First-principles data

| Crystal | Symmetry | Theory | Incompressibility [GPa] |
|---|---|---|---|
| SbAlSe3 | P3m1 | PBE+D3(BJ) | 34 |